With HSE06, we obtain for the mercury cadmium telluride HgCd$_{2}$Te$_{3}$ [Cmc2$_{1}$] a calculated bandgap energy of 1.06 eV.